Computed values

## Mg2SnGe3O6 (Cm)
r2SCAN results
remark: doubtful: the cell and its end members may not have kept one structure
MgSn2O3–MgGe2O3 mixing energy (C2/m endmembers as reference): 15.47 meV/atom

## ordered MgSn1.5Ge0.5O3 (No. 8)
PBEsol results
remark: doubtful: the cell and its end members may not have kept one structure
MgSn2O3–MgGe2O3 mixing energy (C2/m endmembers as reference): -1.494 meV/atom

## MgSnGeO3 (No. 8)
r2SCAN results
remark: doubtful: the cell and its end members may not have kept one structure
MgSn2O3–MgGe2O3 mixing energy (C2/m endmembers as reference): 15.29 meV/atom